LDA on rescaled PBEsol geometries run on cubic Pt [Fm-3m], {100}-microfaceted close-packed step (A step) on the (111) surface, obtained from the unreconstructed stepped (112) surface with single-layer steps and 6.4 Å terraces (remark: the same calculation in r2SCAN+rVV10 missed its lab check) finished: step formation energy per period = 426 meV, step formation energy per length = 154.5 meV/Å